Computed values

Compound; Symmetry; Case; Functional; Remark; Result
Ru-Ga-Al compound RuGa2Al6; P31m; neutral antisite Al on the Ga sublattice, pure-element reservoirs, 27-atom supercell; AM05; doubtful: it includes the strain energy of another functional's geometry; E_f 0.29 eV
Cu2CdSiSe3Te; Cm; (010)-oriented surface, film thickness 4.1 Å; SOGGA; -; ionization energy 5.31 eV
Mg2SnSiN4; P21; C substituting for N (site 4 of 4), 1 in 16; optB88-vdW; doubtful: it includes the strain energy of another functional's geometry; ΔE_sub 3.67 eV
scandium hafnium telluride ScHfTe4; P2/m; -; optB88-vdW; -; electronic density of states near the Fermi level (within about 0.4 eV) 0.403 states/eV per atom
tantalum niobium molybdenum carbide Ta2NbMoC3; R3m; Zr replacing Ta (3-fold site), 1 in every 8 substituted; DFT (LDA); -; electronic density of states near the Fermi level (within about 0.4 eV) 0.431 states/eV per atom
strontium magnesium fluoride SrMg2F6; P-31m; (11-20)-oriented surface, film thickness 10.5 Å; DFT-HSE06; -; EA 1.74 eV
BiSb2GaSe6; Cm; sheet, number of layers: 1; rVV10; doubtful; EA 5.10 eV
HgZn4S3Se2; Imm2; -; Stillinger-Weber (force field); -; softest optical mode frequency at q = 0 (negative if unstable) 46.66 cm⁻¹
Ga3Al2P2Sb3; R3m; (11-20) surface, 8.3 Å film; r2SCAN+SOC; -; EA 4.05 eV
scandium zirconium phosphide ScZrP2; R-3m; (11-20)-oriented surface, film thickness 5.5 Å; DFT-PBEsol; -; electronic density of states near the Fermi level (within about 0.2 eV) 0.416 states/eV per atom
LuScS2Br2; Pmm2; sheet, thickness of 2 layers; HSE06+D3(BJ); -; computed band gap 3.27 eV
B3N2P; I-4m2; -; DFT-r2SCAN; doubtful; directionally averaged hole effective mass (harmonic mean) 0.280 m₀